hydroxylated m-ZrO₂(-111) with 2.3 terminal OH, 2.3 bridging OH and 2.3 H₂O per nm², Si atom (in SiH3; bonded to 3 H, and to O of the surface) of the adsorbed product of the step O-H* + SiH3(NiPr2) → O-SiH3* + HNiPr2, coverage 0.75 × 10¹⁴ cm⁻²; PBEsol ΔSCF on r²SCAN+rVV10 geometries (remark: not checked against measurements; the product may have lower forms); core-level Si 2p3/2 binding-energy shift (relative to Si bonded to 3 H and N in gaseous SiH3(NiPr2)) -0.44 eV
α-cristobalite SiO2(101) with 4.9 single silanols per nm², Si atom (in a molecule with no bond to the surface; bonded to 3 H and N) of intact adsorbed SiH3(NMe2), coverage 0.61 per nm²; r²SCAN ΔSCF on r²SCAN+rVV10 geometries (remark: not checked against measurements); core-level Si 2p3/2 binding-energy shift (relative to Si bonded to 3 H and N in gaseous SiH3(NMe2)) 0.14 eV; initial-state part of the Si 2p3/2 shift (relative to Si bonded to 3 H and N in gaseous SiH3(NMe2)) 0.83 eV; final-state (screening) part of the Si 2p3/2 shift (relative to Si bonded to 3 H and N in gaseous SiH3(NMe2)) -0.69 eV
clean m-HfO₂(-111), Si atom (in I3Si; bonded to 3 I, and to O of the surface) of reacted SiI4 (split into I3Si (on Hf and O) and I (on Hf)), coverage 0.76 × 10¹⁴ cm⁻²; HSE06 ΔSCF on r²SCAN+rVV10 geometries (remark: not checked against measurements; other products may be lower); core-level Si 2p3/2 binding-energy shift (relative to Si bonded to 4 I in gaseous SiI4) -0.67 eV
Si(100)-(2×1) with every dimer capped by one NH₂ and one H, the NH₂ groups aligned on one side of the row, Si atom (in H2ISi; bonded to 2 H and I, and to N of the surface) of reacted SiH2I2 (split into H2ISi (on N) and I (with no bond to the surface)), coverage 0.85 × 10¹⁴ cm⁻²; HSE06 ΔSCF on r²SCAN+rVV10 geometries (remark: not checked against measurements; other products may be lower); core-level Si 2p3/2 binding-energy shift (relative to Si bonded to 2 H and 2 I in gaseous SiH2I2) -1.64 eV
bare Si₀.₅Ge₀.₅(100) in the p(2×2) buckled-dimer reconstruction, Si atom (in Cl3Si; bonded to 3 Cl, and to Ge of the surface) of reacted SiCl4 (split into Cl3Si (on Ge) and Cl (on Si)), coverage 0.82 × 10¹⁴ cm⁻²; PBEsol ΔSCF on r²SCAN+rVV10 geometries (remark: not checked against measurements; one random arrangement of the alloy; other products may be lower); core-level Si 2p3/2 binding-energy shift (relative to Si bonded to 4 Cl in gaseous SiCl4) -2.91 eV
bare w-ZnO(10-10), Si atom (in C3H9Si; bonded to 3 C, and to O of the surface) of reacted SiMe3Cl (split into C3H9Si (on O) and Cl (on Zn)), coverage 0.75 × 10¹⁴ cm⁻²; PBEsol ΔSCF on r²SCAN+rVV10 geometries (remark: not checked against measurements; other products may be lower); core-level Si 2p3/2 binding-energy shift (relative to Si bonded to 3 C and Cl in gaseous SiMe3Cl) -0.87 eV
H/Ru(0001) (1 ML, fcc hollow), Si atom (bonded to 2 H and 2 N, and to 3 Ru of the surface) of intact adsorbed SiH2(NEt2)2, coverage 0.63 × 10¹⁴ cm⁻²; RPBE ΔSCF on r²SCAN+rVV10 geometries (remark: not checked against measurements; at best metastable, as a reacted form is lower); core-level Si 2p3/2 binding-energy shift (relative to Si bonded to 2 H and 2 N in gaseous SiH2(NEt2)2, after adding the adsorbate-free surface's work function) -0.57 eV
bare (110) face of In₀.₅Ga₀.₅As, Si atom (in Cl5Si2; bonded to 3 Cl and Si) of reacted Si2Cl6 (split into Cl5Si2 (on As) and Cl (on Ga)), coverage 0.69 × 10¹⁴ cm⁻²; PBEsol ΔSCF on r²SCAN+rVV10 geometries (remark: not checked against measurements; the alloy is an ordered stand-in; other products may be lower); core-level Si 2p3/2 binding-energy shift (relative to Si bonded to 3 Cl and Si in gaseous Si2Cl6) -1.44 eV